DFT results

- titanium aluminum carbide Ti2AlC (P6_3/mmc, no. 194), iron diffusing interstitially: PBEsol on r2SCAN geometries magnetic moment of Fe (in the lowest state) 1.10 μB